Li_Mg (13-fold site) in hexagonal Mg6YAg4 [P-6m2] (1/18 substitution) was studied in GGA-PBEsol, where its mean density of states in a window of roughly ±0.4 eV centred on EF equals 0.430 states/eV per atom.